We ran RPBE on r2SCAN geometries on an Os<sub>V</sub> center in hexagonal vanadium aluminium carbide (P6<sub>3</sub>/mmc, hexagonal) (remark: not checked against measurements) and found that its defect formation energy of dissolved Os, chemical potentials fixed by bulk Os and bulk V is 1.37 eV. We ran HSE06 on r2SCAN geometries on an O atom (bonded to 2 In and 2 Ga at 1.90 to 2.54 Å) in amorphous In-Ga-Zn oxide (In:Ga:Zn = 3:2:1) (defect-free, quenched sample 7) (remark: such values missed their lab check; a learned potential made the glass) and found that its ¹⁷O quadrupole coupling C_Q (eQV_zz/h) is -2.96 MHz. When an ordered monolayer of the alcohol C4H10O (R-OH → RO* + H*, R = butyl, H* on a surface anion) on bare (-111)-oriented monoclinic ZrO<sub>2</sub> surface (2.25 molecules per square nanometre, with 1 in the computational cell) is calculated with r2SCAN+rVV10 on rev-vdW-DF2 geometries (remark: not checked against measurements), the per-molecule reaction energy ΔE<sub>r</sub> (from the uncoated surface and gaseous reactant, ΔE<sub>r</sub> < 0 favorable) is -1.91 eV. We ran binary-encounter-Bethe (BEB) theory on G0W0 levels//ωB97X-D3(BJ) on gaseous SiCpMe3 (name: (cyclopentadienyl)trimethylsilane) (remark: not checked against measurements) and found that its total electron-impact ionization cross section Q<sub>ion</sub>(10 eV) is 0.426 Å², its total electron-impact ionization cross section Q<sub>ion</sub>(12 eV) is 1.41 Å², its total electron-impact ionization cross section Q<sub>ion</sub>(15 eV) is 4.13 Å², its total electron-impact ionization cross section Q<sub>ion</sub>(20 eV) is 10.0 Å², its total electron-impact ionization cross section Q<sub>ion</sub>(30 eV) is 18.3 Å² and its total electron-impact ionization cross section Q<sub>ion</sub>(50 eV) is 24.6 Å². When the recoil ejection of HfCl from the surface of hydroxylated monoclinic HfO2(001), with 7.6 bridging OH per nm², then modified (OH replaced by Cl: 5.7 per nm²) (collective outward surface-normal recoil of 13.77 eV on HfCl with its co-shared ligands, 4 Hf-O, 1 Hf-Cl and 1 Cl-Hf substrate bonds, Hf 2.52 Å below the highest atom, 1.06 nm² cell, 0 K, one trajectory, ejecta = kicked atoms and ligands that came along, less those that separated) is calculated with r2SCAN molecular dynamics (remark: may be off, as the trajectory didn't conserve energy well), the local magnetic moment of the ejected fragment (atomic spheres) at 14.8 fs is 0.00 μB, the local magnetic moment of the ejected fragment (atomic spheres) at 31.3 fs is 0.00 μB, the local magnetic moment of the ejected fragment (atomic spheres) at 50.8 fs is 0.00 μB, the local magnetic moment of the ejected fragment (atomic spheres) at 74.8 fs is 0.00 μB, the local magnetic moment of the ejected fragment (atomic spheres) at 106.3 fs is 0.00 μB and the local magnetic moment of the ejected fragment (atomic spheres) at 152.8 fs is 0.00 μB. We ran DFT-r2SCAN on an O atom (bonded to 4 Zn; 3.83 Å from the defect) at interstitial H (charge +1; as a hydroxyl; nearest metals Zn at 2.4 Å, Ga at 2.4 Å, Zn at 2.5 Å, Zn at 2.7 Å and Ga at 2.9 Å) in a-GaZnO (Ga:Zn = 1:2) (remark: such values missed their lab check; a learned potential made the glass) and found that its ¹⁷O quadrupole coupling C_Q (eQV_zz/h) is 4.24 MHz and its asymmetry parameter of the nuclear quadrupole interaction is 0.61. We ran RPBE//r2SCAN+rVV10 on GaN(10-10) passivated by one NH<sub>2</sub> on each outermost Ga and one H on each outermost N, after replacing 6.1 NH<sub>2</sub> per nm² by Br (0.99 nm² surface cell) and found that its vacuum level shift relative to the unmodified surface, referenced to the electrostatic potential deep in the slab is 2.06 eV. When initially bare tetragonal SrTiO3(001), SrO-ended, after adsorbing 2.5 HCl per nm² (1.21 nm² cell) is calculated with r2SCAN+rVV10 (remark: from a provisional projection), the ⟨ICOHP⟩ of Cl–Sr bonds, added Cl bound to 2 Sr is -1.00 eV and the mean chlorine–strontium bond order (ICOBI) for added chlorine bound to 2 Sr is 0.15.